Compound & Symmetry & Functional & DOS near EF (about ±0.2 eV) [states/eV per atom] \\
\hline
CdGe₂SnTe₅ & P3m1, trigonal & optB88-vdW & 0.709 \\